Calculated properties

PET-OMat-S (machine-learned potential) run on Ga4Pd3AuSr2 (P-4m2, no. 115) finished: single-crystal elastic constant C44 = 22.73 GPa, ν (Hill average) = 0.402, speed of sound (longitudinal, polycrystalline) = 3.482 km/s, S-wave velocity of the polycrystalline material = 1.412 km/s, elastic Debye temperature θD = 172.5 K
SevenNet-l3i5 (machine-learned potential) run on RuLuBa2O6 (P4/mmm, no. 123) finished: single-crystal elastic constant C44 = 57.00 GPa, ν (Hill average) = 0.274, speed of sound (longitudinal, polycrystalline) = 5.411 km/s, S-wave velocity of the polycrystalline material = 3.018 km/s, elastic Debye temperature θD = 407.8 K
PET-OMat-S (machine-learned potential) run on Sn2MnZr6 (P-62m, no. 189) finished: single-crystal elastic constant C44 = 64.63 GPa, ν (Hill average) = 0.292, speed of sound (longitudinal, polycrystalline) = 4.850 km/s, S-wave velocity of the polycrystalline material = 2.629 km/s, elastic Debye temperature θD = 313.8 K
PET-OMat-S (machine-learned potential) run on Mo4NbAl3 (P4/mmm, no. 123) finished: single-crystal elastic constant C44 = 76.42 GPa, ν (Hill average) = 0.318, speed of sound (longitudinal, polycrystalline) = 5.896 km/s, S-wave velocity of the polycrystalline material = 3.049 km/s, elastic Debye temperature θD = 404.0 K
MACE-MPA-0 (machine-learned potential) run on ZnAsP (P3m1, no. 156) finished: single-crystal elastic constant C44 = 3.54 GPa, ν (Hill average) = 0.412, speed of sound (longitudinal, polycrystalline) = 3.551 km/s, S-wave velocity of the polycrystalline material = 1.371 km/s, elastic Debye temperature θD = 176.7 K
PET-OMat-S (machine-learned potential) run on GaInCu2Pd4 (I4/mmm, no. 139) finished: single-crystal elastic constant C44 = 69.36 GPa, ν (Hill average) = 0.336, speed of sound (longitudinal, polycrystalline) = 4.534 km/s, S-wave velocity of the polycrystalline material = 2.253 km/s, elastic Debye temperature θD = 305.3 K
SevenNet-l3i5 (machine-learned potential) run on La5As4Sb (R-3m) finished: single-crystal elastic constant C44 = 43.49 GPa, ν (Hill average) = 0.292, speed of sound (longitudinal, polycrystalline) = 4.113 km/s, S-wave velocity of the polycrystalline material = 2.229 km/s, elastic Debye temperature θD = 236.4 K
PET-OMat-S (machine-learned potential) run on IrC6N6H3 (P-31m, no. 162) finished: single-crystal elastic constant C44 = 63.97 GPa, ν (Hill average) = 0.314, speed of sound (longitudinal, polycrystalline) = 5.526 km/s, S-wave velocity of the polycrystalline material = 2.876 km/s, elastic Debye temperature θD = 396.1 K
SevenNet-l3i5 (machine-learned potential) run on SnRuSr2O6 (P4/mmm, no. 123) finished: single-crystal elastic constant C44 = 63.90 GPa, ν (Hill average) = 0.289, speed of sound (longitudinal, polycrystalline) = 6.427 km/s, S-wave velocity of the polycrystalline material = 3.502 km/s, elastic Debye temperature θD = 490.4 K
r²SCAN run on HgMg3S4 (P-43m, no. 215) finished: single-crystal elastic constant C44 = 29.09 GPa, ν (Hill average) = 0.353, speed of sound (longitudinal, polycrystalline) = 4.917 km/s, S-wave velocity of the polycrystalline material = 2.341 km/s, elastic Debye temperature θD = 274.1 K
SevenNet-0 (machine-learned potential) run on SrRb2F2I2 (I4/mmm, no. 139) finished: single-crystal elastic constant C44 = 6.22 GPa, ν (Hill average) = 0.262, speed of sound (longitudinal, polycrystalline) = 2.953 km/s, S-wave velocity of the polycrystalline material = 1.678 km/s, elastic Debye temperature θD = 171.5 K
MACE-MPA-0 (machine-learned potential) run on LiSrAs (P6_3/mmc, no. 194) finished: single-crystal elastic constant C44 = 29.99 GPa, ν (Hill average) = 0.209, speed of sound (longitudinal, polycrystalline) = 4.538 km/s, S-wave velocity of the polycrystalline material = 2.752 km/s, elastic Debye temperature θD = 314.4 K